Formula & Symmetry & Theory & DOS within ~0.2 eV of E$_{F}$ [states/eV per atom] \\
\hline
HfTiMo$_{2}$N$_{4}$ & #12 & r2SCAN+rVV10 & 0.405 \\